Relaxed structures from a DFT study of La on Hf's site next to Ti on Hf's site in HfSiO4 (I41/amd)

They can include metastable forms and reference structures, such as a clean host or a free molecule. Learned potentials proposed many of the starting structures, and made any amorphous part.

A periodic cell (Hf28LaO120Si30Ti, charge -1), relaxed in DD-r2SCAN (26.9% exact exchange):
180
Lattice="9.8282 3.2761 8.9057 3.2761 -9.8282 -8.9057 -3.2761 9.8282 -8.9057" pbc="T T T"
O 0.02 1.218 -15.916
Si 0.003 0.011 -14.845
O 1.194 -3.262 -14.394
O 1.208 -0.013 -13.773
Hf 3.281 -0.019 -13.355
Si 0.02 3.269 -13.358
O 3.306 -2.08 -12.941
O 3.279 2.053 -12.939
O 0.044 2.057 -12.3
O 0.041 4.478 -12.295
Si 3.133 -3.279 -11.866
Si 3.29 3.258 -11.868
O 4.475 -0.028 -11.458
O -2.072 6.548 -11.45
O 2.066 -0.061 -11.448
O 1.803 -3.27 -11.034
O 2.092 3.247 -10.792
O 4.494 3.269 -10.801
O 4.151 -3.282 -10.626
Si 3.275 -6.476 -10.373
Si 3.274 -0.079 -10.377
Hf 0.034 3.263 -10.382
Hf 6.559 3.333 -10.397
O 6.555 -1.006 -10.018
O 0.008 1.203 -9.973
O -0.001 5.325 -9.969
O 6.551 1.347 -9.935
O 3.284 -7.705 -9.322
O 3.255 -5.271 -9.282
O 3.255 -1.283 -9.284
O 3.28 1.151 -9.327
O 3.274 5.33 -9.324
Hf 3.278 -9.803 -8.907
Si 6.548 0.122 -8.901
Hf 3.288 3.248 -8.904
Si -0.012 6.529 -8.901
Ti 3.319 -3.279 -8.797
O 1.312 -3.27 -8.505
O 1.215 3.263 -8.477
O 5.345 3.32 -8.48
O 7.77 3.336 -8.479
O 5.187 -3.277 -8.29
O 1.202 6.541 -7.854
O 5.349 -6.582 -7.83
O 1.202 0.008 -7.839
O 5.342 0.037 -7.83
O 7.752 0.047 -7.834
O -1.214 6.547 -7.826
Hf 3.28 -6.534 -7.421
Hf 3.269 -0.023 -7.426
Si -0.003 3.27 -7.419
Si 6.557 3.304 -7.42
Hf 3.277 6.543 -7.44
Si 6.511 -3.279 -7.349
O 3.242 -4.477 -6.999
O 3.239 -2.079 -6.997
O 3.281 2.053 -7.026
O 9.82 2.081 -7.007
O 3.272 4.467 -7.007
O -0.017 2.064 -6.353
O 6.561 2.087 -6.361
O 0 4.478 -6.351
O 6.523 -4.499 -6.3
O 6.522 -2.059 -6.301
O 6.548 4.501 -6.346
O 0.002 8.606 -6.34
Hf 6.556 -6.567 -5.93
Si 3.27 -3.279 -5.927
Hf 0 0.002 -5.94
Hf 6.542 0.01 -5.937
Si 3.274 3.253 -5.945
Hf 0 6.544 -5.93
Hf 6.561 6.566 -5.944
O 8.603 0.003 -5.556
O 2.068 6.551 -5.594
O 4.499 6.554 -5.577
O 4.494 -6.548 -5.527
O 2.063 -0.003 -5.523
O 4.474 -0.016 -5.52
O 8.636 6.55 -5.516
O 2.072 -3.285 -4.851
O 4.479 -3.28 -4.863
O 8.612 -3.29 -4.878
O 2.057 3.212 -4.89
O 4.49 3.226 -4.89
O 8.617 3.311 -4.88
O 2.066 9.885 -4.891
Si 3.268 -0.015 -4.454
Si 9.78 0.01 -4.456
Hf 6.551 3.288 -4.458
Si 3.277 6.553 -4.528
Hf 6.549 -3.28 -4.431
Hf 0.002 3.285 -4.447
O 6.555 -5.358 -4.016
O 6.546 -1.206 -4.019
O -0.005 1.219 -4.032
O 6.544 1.209 -4.039
O 0.02 5.35 -4.039
O 6.576 5.356 -4.044
O 6.582 7.767 -4.049
O 3.257 5.269 -3.57
O 3.262 7.837 -3.571
O 9.834 -5.32 -3.397
O 3.265 -1.229 -3.393
O 9.694 -1.215 -3.419
O 3.268 1.185 -3.385
O 9.692 1.234 -3.419
Hf 3.27 -3.297 -2.965
Hf 9.825 -3.246 -2.973
Si -0.001 0.011 -2.969
Si 6.527 0.005 -2.965
Hf 3.275 3.249 -2.983
Hf 9.823 3.27 -2.971
Si 6.642 6.562 -2.973
Hf 3.276 9.857 -2.984
O 5.349 3.264 -2.568
O 7.756 3.298 -2.552
O 5.349 9.852 -2.566
O 5.34 -3.282 -2.543
O 7.755 -3.287 -2.548
O 11.895 -3.218 -2.538
O 1.2 3.304 -2.549
O 1.202 -0.001 -1.898
O 5.324 -0.011 -1.898
O 7.715 0.011 -1.877
O 5.508 6.567 -1.858
O 7.869 6.554 -1.937
Si 6.55 -3.287 -1.479
Hf 3.27 -0.053 -1.487
Hf 9.771 0.012 -1.494
Si 6.546 3.282 -1.487
La 3.204 6.553 -1.493
Si 6.543 9.84 -1.482
O 9.838 -4.449 -1.077
O 3.258 -2.102 -1.071
O 9.817 -2.048 -1.07
O 9.809 2.073 -1.069
O 3.295 4.284 -1.109
O 3.271 1.933 -1.026
O 6.556 -2.075 -0.417
O 6.544 2.069 -0.425
O 6.551 4.48 -0.405
O 6.552 8.64 -0.403
O 6.54 11.054 -0.42
Si 9.834 -3.25 -0.003
Hf 6.558 0 0.011
Si 3.28 3.157 0.009
Si 9.825 3.275 -0.001
Hf 6.547 6.561 0.011
O 2.064 -0.048 0.427
O 4.492 -0.049 0.432
O 8.671 0.01 0.43
O 8.624 6.551 0.417
O 4.502 6.55 0.583
O 8.625 -3.266 1.052
O 11.038 -3.268 1.068
O 4.483 3.225 1.084
O 8.62 3.271 1.068
Si 3.277 -0.025 1.488
Si 9.913 0.009 1.465
Hf 6.552 3.282 1.482
Hf 6.542 9.839 1.489
O 6.567 -1.201 1.898
O 6.561 1.212 1.881
O 6.586 5.342 1.916
O 6.577 7.772 1.915
O 9.874 -1.196 2.539
O 3.263 1.19 2.547
O 9.885 1.214 2.541
Si 6.56 0.013 2.96
Si 6.554 6.558 2.972
O 5.349 3.285 3.386
O 7.764 3.274 3.384
O 7.779 0.05 4.01
O 7.756 6.572 4.051
Hf 9.831 0.007 4.446
Si 6.557 3.292 4.45
O 9.831 2.079 4.869
O 6.557 2.093 5.521
O 8.625 3.308 7.007

A periodic cell (Hf28LaO120Si30Ti, net moment 1 μB), relaxed in r2SCAN:
180
Lattice="9.8719 3.2906 8.956 3.2906 -9.8719 -8.956 -3.2906 9.8719 -8.956" pbc="T T T"
O 0.018 1.221 -16.007
Si 0.001 0.009 -14.927
O 1.22 -3.259 -14.489
O 1.214 -0.01 -13.845
Hf 3.294 -0.011 -13.43
Si 0.017 3.291 -13.434
O 3.289 -2.095 -13.031
O 3.288 2.059 -13.008
O 0.039 2.072 -12.367
O 0.032 4.504 -12.361
Si 3.156 -3.331 -12.012
Hf -0.005 0.015 -11.943
Si 3.302 3.274 -11.932
O 2.072 -0.082 -11.506
O 4.495 -0.045 -11.519
O -2.082 6.576 -11.513
O 1.735 -3.535 -11.254
O 2.094 3.267 -10.853
O 4.515 3.285 -10.859
O 4.03 -3.257 -10.673
Si 3.299 -6.505 -10.425
Si 3.289 -0.084 -10.426
Hf 0.024 3.28 -10.444
Hf 6.585 3.334 -10.447
O 6.587 -1.026 -10.069
O 0.006 1.205 -10.037
O 6.579 1.342 -9.989
O -0.001 5.347 -10.031
O 3.302 -7.747 -9.371
O 3.298 1.162 -9.378
O 3.297 5.356 -9.375
O 3.287 -5.299 -9.312
O 3.262 -1.281 -9.303
Hf 3.287 -9.851 -8.959
Si -0.001 0.002 -8.953
Hf 3.299 3.267 -8.957
Si -0.01 6.56 -8.962
Si 6.579 0.113 -8.944
Ti 3.353 -3.293 -8.743
O 1.312 -3.282 -8.601
O 1.219 3.269 -8.535
O 5.366 3.333 -8.529
O 7.804 3.346 -8.528
O 5.222 -3.291 -8.325
O 5.373 -6.603 -7.868
O 1.211 0.016 -7.878
O 5.365 0.029 -7.866
O 7.789 0.042 -7.865
O -1.219 6.577 -7.88
O 1.212 6.572 -7.907
Hf 3.296 -6.577 -7.461
Hf 3.283 -0.006 -7.462
Si -0.007 3.274 -7.471
Si 6.585 3.317 -7.46
Hf 3.299 6.574 -7.485
Si 6.566 -3.289 -7.381
O 3.3 2.066 -7.07
O 3.248 -4.493 -7.022
O 3.247 -2.091 -7.017
O 9.86 2.082 -7.042
O 3.283 4.493 -7.05
O -0.018 2.064 -6.389
O 6.59 2.093 -6.392
O -0.005 4.493 -6.404
O 6.581 4.523 -6.379
O 0.001 8.646 -6.377
O 6.574 -4.515 -6.327
O 6.563 -2.063 -6.328
Hf 6.586 -6.596 -5.961
Hf 6.566 0.015 -5.965
Si 3.292 3.273 -5.981
Hf 0.016 6.57 -6.01
Hf 6.591 6.591 -5.979
Si 3.282 -3.294 -5.93
O 4.516 -6.569 -5.557
O 2.07 -0.001 -5.556
O 4.495 -0.014 -5.55
O 8.645 -0.002 -5.565
O 2.077 6.591 -5.637
O 4.521 6.586 -5.609
O 8.672 6.579 -5.552
O 2.076 -3.3 -4.859
O 4.507 -3.295 -4.878
O 8.669 -3.266 -4.882
O 2.067 3.218 -4.92
O 4.513 3.248 -4.915
O 8.655 3.322 -4.9
O 2.069 9.926 -4.913
Si 3.289 6.583 -4.558
Si 3.28 -0.013 -4.477
Si 9.853 0.059 -4.499
Hf 0.014 3.271 -4.485
Hf 6.579 3.306 -4.48
Hf 6.583 -3.294 -4.446
O -0.006 1.215 -4.056
O 6.57 1.218 -4.06
O 0.082 5.35 -4.112
O 6.598 5.377 -4.067
O 6.599 7.802 -4.076
O 6.593 -5.377 -4.038
O 6.572 -1.212 -4.04
O 3.251 5.294 -3.588
O 3.26 7.869 -3.585
O 9.88 -5.351 -3.414
O 3.279 -1.235 -3.41
O 9.825 -1.195 -3.435
O 3.28 1.195 -3.399
O 9.757 1.249 -3.415
Hf 3.284 -3.308 -2.971
Hf 9.886 -3.305 -2.98
Si 6.537 0.007 -2.984
Hf 3.293 3.263 -2.999
Si 6.648 6.591 -2.988
Hf 3.289 9.896 -2.996
O 5.37 -3.295 -2.557
O 7.804 -3.287 -2.562
O 11.954 -3.23 -2.551
O 1.211 3.323 -2.564
O 5.371 3.28 -2.582
O 7.796 3.307 -2.562
O 5.366 9.891 -2.584
O 1.203 -0.009 -1.908
O 5.339 -0.008 -1.9
O 7.745 0.003 -1.893
O 5.497 6.595 -1.87
O 7.882 6.585 -1.942
Si 6.587 -3.295 -1.486
Hf 3.272 -0.047 -1.496
Hf 9.744 0.027 -1.47
Si 6.575 3.295 -1.493
La 3.174 6.579 -1.509
Si 6.568 9.88 -1.491
O 9.888 -4.472 -1.088
O 3.276 -2.105 -1.083
O 9.842 -2.052 -1.084
O 9.871 2.072 -1.066
O 3.311 4.315 -1.114
O 3.283 1.946 -1.034
O 6.589 -2.076 -0.416
O 6.576 2.071 -0.425
O 6.577 4.5 -0.403
O 6.576 8.674 -0.404
O 6.562 11.1 -0.418
Si 9.878 -3.263 -0.005
Hf 6.557 0.002 0.023
Si 3.296 3.176 0.011
Hf 6.57 6.587 0.003
O 2.063 -0.046 0.427
O 4.503 -0.043 0.433
O 8.702 0.013 0.431
O 8.654 6.567 0.409
O 4.52 6.586 0.565
O 8.665 -3.282 1.061
O 11.093 -3.28 1.069
O 4.506 3.241 1.094
O 8.655 3.281 1.074
Si 3.28 -0.02 1.498
Si 9.962 0.008 1.466
Hf 6.58 3.298 1.493
Hf 6.572 9.88 1.484
O 6.59 -1.206 1.905
O 6.582 1.219 1.891
O 6.602 5.368 1.933
O 6.613 7.814 1.925
O 9.934 -1.205 2.542
O 9.944 1.219 2.546
O 3.271 1.2 2.568
Si 6.584 0.012 2.98
Hf 9.871 3.286 2.981
Si 6.594 6.595 2.992
O 5.369 3.294 3.407
O 7.8 3.282 3.401
O 7.814 0.045 4.032
O 7.803 6.595 4.08
Hf 9.87 0.003 4.474
Si 6.586 3.294 4.475
O 9.87 2.079 4.891
O 6.583 2.092 5.559
Si 9.866 3.29 5.971
O 8.655 3.315 7.048

A periodic cell (Hf28LaO120Si30Ti, charge -1), relaxed in r2SCAN:
180
Lattice="9.8719 3.2906 8.956 3.2906 -9.8719 -8.956 -3.2906 9.8719 -8.956" pbc="T T T"
O 0.019 1.224 -16.007
Si 0.002 0.01 -14.929
O 1.201 -3.276 -14.482
O 1.215 -0.012 -13.85
Hf 3.294 -0.017 -13.433
Si 0.02 3.283 -13.434
O 3.31 -2.087 -13.017
O 3.293 2.062 -13.015
O 0.045 2.064 -12.368
O 0.042 4.5 -12.364
Si 3.15 -3.293 -11.933
Si 3.305 3.274 -11.936
O 2.072 -0.055 -11.517
O 4.497 -0.023 -11.528
O -2.079 6.575 -11.516
O 1.833 -3.285 -11.053
O 2.1 3.263 -10.853
O 4.517 3.286 -10.861
O 4.195 -3.297 -10.705
Hf 6.588 3.347 -10.455
Si 3.29 -6.512 -10.435
Si 3.289 -0.072 -10.439
Hf 0.036 3.278 -10.441
O 6.582 -1.011 -10.077
O 0.009 1.211 -10.031
O 6.581 1.356 -9.991
O 0 5.347 -10.028
O 3.3 -7.746 -9.373
O 3.296 1.163 -9.379
O 3.288 5.353 -9.374
O 3.27 -5.3 -9.337
O 3.27 -1.283 -9.339
Hf 3.293 -9.849 -8.957
Si 6.577 0.123 -8.951
Hf 3.302 3.265 -8.954
Si -0.012 6.558 -8.952
Ti 3.323 -3.293 -8.87
O 1.307 -3.285 -8.551
O 1.223 3.278 -8.526
O 5.366 3.336 -8.529
O 7.806 3.351 -8.529
O 5.211 -3.291 -8.342
O 5.37 -6.61 -7.873
O 1.209 0.008 -7.881
O 5.363 0.037 -7.872
O 7.788 0.044 -7.875
O -1.221 6.576 -7.87
O 1.21 6.571 -7.896
Hf 3.294 -6.562 -7.463
Hf 3.284 -0.023 -7.468
Si -0.003 3.285 -7.461
Si 6.586 3.318 -7.462
Hf 3.291 6.573 -7.481
Si 6.539 -3.293 -7.392
O 3.295 2.061 -7.068
O 3.252 -4.504 -7.037
O 3.249 -2.08 -7.034
O 9.862 2.086 -7.048
O 3.287 4.49 -7.049
O -0.017 2.071 -6.387
O 6.591 2.094 -6.396
O -0.001 4.5 -6.386
O 6.577 4.522 -6.379
O 0.001 8.643 -6.374
O 6.553 -4.52 -6.334
O 6.551 -2.065 -6.335
Hf 6.584 -6.595 -5.965
Si 3.282 -3.293 -5.964
Hf -0.001 0.002 -5.973
Hf 6.571 0.01 -5.97
Si 3.288 3.269 -5.98
Hf -0.002 6.574 -5.965
Hf 6.589 6.594 -5.977
O 4.516 -6.578 -5.561
O 2.069 0 -5.555
O 4.496 -0.014 -5.553
O 8.64 0.003 -5.585
O 2.073 6.58 -5.624
O 4.519 6.583 -5.61
O 8.671 6.577 -5.548
O 2.077 -3.299 -4.877
O 4.499 -3.293 -4.891
O 8.648 -3.302 -4.903
O 2.063 3.228 -4.917
O 4.512 3.241 -4.917
O 8.654 3.322 -4.905
O 2.071 9.927 -4.918
Si 3.291 6.582 -4.552
Hf 6.577 -3.294 -4.457
Si 3.282 -0.013 -4.48
Si 9.828 0.009 -4.481
Hf 0.001 3.298 -4.473
Hf 6.58 3.301 -4.483
O -0.007 1.225 -4.058
O 6.575 1.216 -4.064
O 0.009 5.372 -4.064
O 6.605 5.377 -4.068
O 6.611 7.803 -4.073
O 6.585 -5.378 -4.041
O 6.575 -1.214 -4.044
O 3.274 5.29 -3.588
O 3.278 7.874 -3.589
O 9.878 -5.343 -3.415
O 3.279 -1.236 -3.412
O 9.754 -1.22 -3.432
O 3.283 1.194 -3.402
O 9.752 1.239 -3.432
Hf 3.284 -3.311 -2.984
Hf 9.869 -3.262 -2.989
Si -0.001 0.011 -2.985
Si 6.558 0.005 -2.982
Hf 3.29 3.265 -3.001
Hf 9.867 3.285 -2.988
Si 6.676 6.59 -2.989
Hf 3.29 9.899 -3.001
O 5.362 -3.295 -2.56
O 7.792 -3.3 -2.564
O 11.945 -3.237 -2.555
O 1.207 3.314 -2.568
O 5.371 3.278 -2.584
O 7.793 3.312 -2.568
O 5.37 9.894 -2.582
O 1.209 -0.001 -1.907
O 5.346 -0.011 -1.907
O 7.755 0.011 -1.888
O 5.537 6.596 -1.864
O 7.911 6.582 -1.948
Si 6.579 -3.3 -1.488
Hf 3.284 -0.053 -1.496
Hf 9.818 0.012 -1.497
Si 6.575 3.297 -1.495
La 3.229 6.582 -1.499
Si 6.572 9.882 -1.49
O 9.881 -4.471 -1.085
O 3.273 -2.108 -1.08
O 9.86 -2.055 -1.077
O 9.853 2.08 -1.076
O 3.308 4.304 -1.118
O 3.286 1.938 -1.032
O 6.584 -2.082 -0.417
O 6.572 2.076 -0.425
O 6.581 4.502 -0.405
O 6.582 8.675 -0.403
O 6.567 11.103 -0.42
Si 9.877 -3.265 -0.003
Hf 6.585 0 0.01
Si 3.294 3.17 0.009
Si 9.868 3.29 0
Hf 6.578 6.589 0.013
O 2.07 -0.049 0.428
O 4.513 -0.05 0.431
O 8.701 0.01 0.432
O 8.66 6.58 0.417
O 4.528 6.58 0.588
O 8.66 -3.281 1.061
O 11.088 -3.283 1.077
O 4.504 3.242 1.091
O 8.655 3.285 1.076
Si 3.291 -0.025 1.495
Si 9.947 0.009 1.479
Hf 6.581 3.296 1.491
Hf 6.571 9.882 1.497
O 6.595 -1.209 1.907
O 6.588 1.219 1.889
O 6.616 5.363 1.926
O 6.607 7.809 1.925
O 9.91 -1.204 2.558
O 3.277 1.198 2.562
O 9.922 1.222 2.561
Si 6.588 0.013 2.977
Si 6.582 6.586 2.99
O 5.37 3.298 3.404
O 7.8 3.287 3.401
O 7.814 0.05 4.035
O 7.792 6.599 4.076
Hf 9.874 0.007 4.473
Si 6.586 3.306 4.475
O 9.875 2.086 4.896
O 6.585 2.099 5.554
O 8.661 3.322 7.048

A periodic cell (Hf28LaO120Si30Ti, charge +1, net moment 2 μB), relaxed in HSEsol:
180
Lattice="9.8199 3.2733 8.8908 3.2733 -9.8199 -8.8908 -3.2733 9.8199 -8.8908" pbc="T T T"
O 0.032 1.22 -15.892
Si 0 0.016 -14.817
O 1.22 -3.22 -14.396
O 1.202 -0.011 -13.734
Hf 3.26 -0.012 -13.336
Si 0.012 3.278 -13.338
O 3.28 -2.087 -12.939
O 3.277 2.044 -12.908
O 0.032 2.068 -12.271
O 0.023 4.481 -12.264
Si 3.151 -3.322 -11.93
Hf -0.006 0.026 -11.85
Si 3.29 3.255 -11.84
O 4.485 -0.047 -11.457
O 2.07 -0.086 -11.427
O -2.091 6.544 -11.437
O 1.709 -3.557 -11.206
O 2.082 3.24 -10.767
O 4.493 3.289 -10.762
O 3.996 -3.242 -10.581
Si 3.286 -0.094 -10.355
Hf 0.007 3.269 -10.377
Hf 6.573 3.408 -10.394
Si 3.28 -6.461 -10.349
O 6.583 -0.834 -10.056
O 0.001 1.208 -9.967
O -0.008 5.323 -9.966
O 6.29 1.519 -9.589
O 3.286 -7.697 -9.3
O 3.295 1.142 -9.304
O 3.293 5.314 -9.305
O 3.267 -5.26 -9.241
O 3.252 -1.284 -9.235
Hf 3.235 3.229 -8.9
Si -0.014 6.529 -8.9
Si 6.502 0.111 -8.784
Ti 3.336 -3.278 -8.676
O 1.309 -3.258 -8.559
O 5.376 3.223 -8.468
O 1.201 3.25 -8.478
O 7.787 3.385 -8.476
O 5.194 -3.252 -8.266
O 1.204 6.53 -7.85
O 5.346 -6.559 -7.804
O 1.194 0.019 -7.816
O 7.737 0.032 -7.775
O -1.216 6.547 -7.824
O 5.313 -0.08 -7.74
Hf 3.283 -6.537 -7.406
Hf 3.241 -0.023 -7.392
Si -0.02 3.257 -7.416
Si 6.618 3.274 -7.382
Hf 3.281 6.529 -7.444
Si 6.527 -3.27 -7.319
O 3.236 -4.464 -6.982
O 3.214 -2.09 -6.973
O 3.281 2.042 -7.026
O 9.802 2.079 -6.998
O 3.308 4.443 -7.027
O -0.012 4.469 -6.357
O 6.546 -4.495 -6.278
O 6.536 -2.065 -6.253
O -0.024 2.055 -6.338
O 6.59 2.058 -6.336
O 6.527 4.49 -6.341
O 0.003 8.602 -6.328
Hf 0.017 6.534 -5.971
Hf 6.548 -6.563 -5.914
Si 3.267 -3.28 -5.884
Hf 6.531 -0.011 -5.872
Si 3.285 3.241 -5.938
Hf 6.559 6.563 -5.939
O 2.072 6.53 -5.612
O 4.497 6.533 -5.579
O 4.49 -6.531 -5.518
O 2.052 -0.004 -5.514
O 4.463 -0.01 -5.49
O 8.609 -0.01 -5.516
O 8.624 6.547 -5.519
O 2.063 3.212 -4.886
O 4.493 3.222 -4.871
O 8.606 3.316 -4.862
O 2.059 9.869 -4.912
O 2.068 -3.286 -4.815
O 4.483 -3.276 -4.835
O 8.63 -3.232 -4.834
Si 9.816 0.081 -4.467
Hf 0.017 3.256 -4.454
Si 3.272 6.514 -4.537
Hf 6.549 -3.288 -4.409
Si 3.251 -0.01 -4.431
Hf 6.543 3.291 -4.432
O 0.095 5.321 -4.096
O 6.547 7.767 -4.056
O 6.56 -5.356 -4.013
O 6.538 -1.208 -4
O -0.009 1.209 -4.031
O 6.535 1.211 -4.022
O 6.559 5.355 -4.049
O 3.237 7.808 -3.575
O 3.231 5.273 -3.53
O 9.832 -5.326 -3.388
O 3.251 -1.224 -3.369
O 9.83 -1.163 -3.396
O 3.248 1.191 -3.358
O 9.704 1.255 -3.379
Hf 3.267 9.793 -3.112
Hf 9.835 -3.262 -2.974
Si 6.502 0.008 -2.951
Hf 3.271 3.251 -2.965
Si 6.597 6.562 -2.97
Hf 3.263 -3.286 -2.945
O 7.767 -3.276 -2.55
O 1.2 3.313 -2.552
O 5.341 3.274 -2.564
O 5.312 9.878 -2.59
O 5.342 -3.291 -2.542
O 11.888 -3.216 -2.535
O 7.75 3.299 -2.548
O 1.192 -0.004 -1.883
O 5.311 -0.004 -1.874
O 7.706 -0.001 -1.872
O 5.447 6.571 -1.86
O 7.82 6.556 -1.921
Si 6.555 -3.289 -1.479
Hf 3.255 -0.033 -1.479
Hf 9.692 0.048 -1.455
Si 6.538 3.288 -1.478
La 3.154 6.595 -1.484
Si 6.506 9.839 -1.491
O 9.821 -4.425 -1.082
O 3.256 -2.088 -1.079
O 9.788 -2.027 -1.089
O 9.815 2.075 -1.061
O 3.281 4.337 -1.101
O 3.268 1.97 -1.038
O 6.555 -2.076 -0.416
O 6.544 2.068 -0.42
O 6.535 4.485 -0.392
O 6.513 8.639 -0.405
O 6.496 11.048 -0.413
Si 9.827 -3.215 -0.003
Hf 0.018 0.031 -0.001
Hf 6.524 0.001 0.008
Si 3.277 3.19 0.011
Si 9.809 3.287 0.007
Hf 6.531 6.56 0
O 2.062 -0.037 0.418
O 4.48 -0.032 0.424
O 8.659 0.017 0.426
O 8.602 6.535 0.397
O 4.484 6.588 0.551
O 8.621 -3.255 1.056
O 11.035 -3.254 1.062
O 4.479 3.237 1.095
O 8.603 3.273 1.078
Si 9.921 0.012 1.449
Si 3.269 -0.015 1.489
Hf 6.539 3.284 1.484
Hf 6.54 9.832 1.474
O 6.547 1.211 1.849
O 6.553 -1.211 1.863
O 6.555 5.341 1.92
O 6.583 7.776 1.901
O 9.893 -1.195 2.522
O 9.901 1.212 2.531
O 3.248 1.193 2.559
Si 6.548 0.006 2.912
Hf 9.813 3.27 2.962
Si 6.558 6.566 2.969
O 5.341 3.241 3.398
O 7.753 3.232 3.39
O 7.766 0.035 3.97
O 7.762 6.565 4.053
Hf 9.833 0.009 4.432
Si 6.55 3.25 4.461
O 9.822 2.069 4.848
O 6.551 2.069 5.588
Si 9.819 3.272 5.924
O 8.607 3.288 6.995

A periodic cell (Hf28LaO120Si30Ti, net moment 1 μB), relaxed in HSEsol:
180
Lattice="9.8199 3.2733 8.8908 3.2733 -9.8199 -8.8908 -3.2733 9.8199 -8.8908" pbc="T T T"
O 0.018 1.216 -15.895
Si 0.001 0.012 -14.818
O 1.219 -3.23 -14.392
O 1.206 -0.009 -13.737
Hf 3.276 -0.014 -13.329
Si 0.015 3.276 -13.337
O 3.263 -2.09 -12.935
O 3.269 2.048 -12.918
O 0.037 2.065 -12.271
O 0.029 4.48 -12.265
Si 3.135 -3.326 -11.928
Hf -0.005 0.021 -11.854
Si 3.284 3.256 -11.845
O 2.062 -0.086 -11.424
O 4.47 -0.05 -11.438
O -2.071 6.543 -11.435
O 1.69 -3.575 -11.218
O 2.083 3.25 -10.769
O 4.49 3.266 -10.775
O 3.972 -3.242 -10.576
Hf 0.02 3.265 -10.368
Hf 6.55 3.314 -10.37
Si 3.282 -6.467 -10.347
Si 3.273 -0.089 -10.346
O 6.555 -1.025 -9.998
O 0.005 1.2 -9.968
O -0.001 5.32 -9.963
O 6.545 1.328 -9.925
O 3.285 -7.703 -9.298
O 3.281 1.152 -9.305
O 3.282 5.328 -9.303
O 3.269 -5.268 -9.238
O 3.245 -1.278 -9.227
Hf 3.27 -9.798 -8.893
Si 0 0.006 -8.885
Si 6.546 0.109 -8.879
Hf 3.281 3.248 -8.892
Si -0.009 6.526 -8.897
Ti 3.339 -3.275 -8.674
O 1.306 -3.263 -8.557
O 1.211 3.251 -8.478
O 5.34 3.313 -8.472
O 7.762 3.326 -8.472
O 5.187 -3.274 -8.268
O 5.346 -6.567 -7.806
O 1.204 0.019 -7.815
O 5.339 0.028 -7.804
O 7.748 0.043 -7.801
O -1.21 6.542 -7.819
O 1.207 6.537 -7.845
Hf 3.279 -6.54 -7.406
Hf 3.267 -0.007 -7.406
Si -0.008 3.256 -7.417
Si 6.55 3.298 -7.405
Hf 3.283 6.539 -7.431
Si 6.528 -3.272 -7.331
O 3.228 -4.464 -6.981
O 3.228 -2.084 -6.975
O 3.285 2.055 -7.023
O 9.807 2.074 -6.995
O 3.266 4.468 -7.003
O -0.007 4.467 -6.353
O 6.54 -4.49 -6.278
O 6.528 -2.054 -6.279
O -0.017 2.054 -6.338
O 6.557 2.083 -6.339
O 6.547 4.498 -6.329
O 0.004 8.602 -6.323
Hf 0.021 6.535 -5.967
Hf 6.551 -6.561 -5.918
Si 3.265 -3.276 -5.887
Hf 0.001 -0.005 -5.931
Hf 6.535 0.014 -5.921
Si 3.276 3.255 -5.936
Hf 6.557 6.557 -5.935
O 2.07 6.559 -5.601
O 4.497 6.551 -5.572
O 4.49 -6.531 -5.522
O 2.062 -0.003 -5.52
O 4.473 -0.016 -5.515
O 8.606 -0.007 -5.524
O 8.627 6.546 -5.517
O 2.059 3.197 -4.878
O 4.489 3.231 -4.873
O 8.611 3.308 -4.859
O 2.059 9.875 -4.869
O 2.067 -3.282 -4.818
O 4.483 -3.279 -4.839
O 8.627 -3.239 -4.838
Si 9.81 0.074 -4.468
Hf 0.015 3.252 -4.452
Si 3.273 6.548 -4.524
Hf 6.55 -3.278 -4.416
Si 3.265 -0.014 -4.444
Hf 6.545 3.29 -4.447
O 0.1 5.319 -4.093
O 6.562 7.761 -4.052
O 6.559 -5.351 -4.014
O 6.539 -1.205 -4.016
O -0.005 1.206 -4.032
O 6.536 1.211 -4.034
O 6.562 5.351 -4.042
O 3.231 5.267 -3.558
O 3.24 7.827 -3.553
O 9.828 -5.324 -3.384
O 3.264 -1.228 -3.38
O 9.816 -1.175 -3.4
O 3.265 1.185 -3.369
O 9.7 1.247 -3.381
Hf 9.836 -3.292 -2.958
Si 6.501 0.007 -2.962
Hf 3.276 3.244 -2.977
Si 6.605 6.557 -2.964
Hf 3.273 9.845 -2.973
Hf 3.269 -3.29 -2.949
O 5.344 3.262 -2.567
O 5.34 9.841 -2.57
O 5.345 -3.277 -2.544
O 7.764 -3.268 -2.549
O 11.894 -3.214 -2.537
O 1.205 3.308 -2.548
O 7.754 3.29 -2.548
O 1.196 -0.009 -1.888
O 5.313 -0.007 -1.879
O 7.703 -0.002 -1.875
O 5.456 6.56 -1.855
O 7.832 6.552 -1.919
Si 6.555 -3.278 -1.476
Hf 3.255 -0.046 -1.484
Hf 9.685 0.034 -1.453
Si 6.54 3.278 -1.481
La 3.144 6.545 -1.501
Si 6.534 9.83 -1.481
O 9.838 -4.447 -1.084
O 3.26 -2.094 -1.079
O 9.784 -2.042 -1.083
O 9.822 2.065 -1.061
O 3.295 4.297 -1.109
O 3.265 1.942 -1.035
O 6.556 -2.066 -0.408
O 6.544 2.061 -0.417
O 6.541 4.475 -0.394
O 6.541 8.631 -0.397
O 6.529 11.042 -0.41
Si 9.826 -3.244 -0.006
Hf 6.521 0.001 0.026
Si 3.279 3.163 0.01
Hf 6.531 6.553 0.001
O 2.054 -0.044 0.42
O 4.477 -0.041 0.425
O 8.657 0.014 0.429
O 8.608 6.531 0.401
O 4.49 6.552 0.551
O 8.621 -3.264 1.059
O 11.033 -3.261 1.064
O 4.481 3.222 1.091
O 8.611 3.264 1.072
Si 3.263 -0.019 1.489
Si 9.919 0.008 1.453
Hf 6.545 3.282 1.483
Hf 6.54 9.83 1.473
O 6.554 -1.198 1.887
O 6.545 1.211 1.875
O 6.564 5.342 1.914
O 6.579 7.773 1.905
O 9.889 -1.197 2.526
O 9.9 1.211 2.53
O 3.252 1.193 2.556
Si 6.548 0.012 2.96
Si 6.559 6.562 2.97
O 5.342 3.278 3.378
O 7.758 3.265 3.372
O 7.772 0.045 4.008
O 7.762 6.559 4.054
Hf 9.82 0.002 4.44
Si 6.552 3.277 4.443
O 9.818 2.068 4.85
O 6.548 2.084 5.524
Si 9.814 3.272 5.927
O 8.611 3.298 7.001
